Computed values

We ran HSE06, on the structure from r²SCAN+rVV10 on O4 Se1 Ti1 (Pc, monoclinic) and found that its electronic permittivity in HSE06 is 4.29.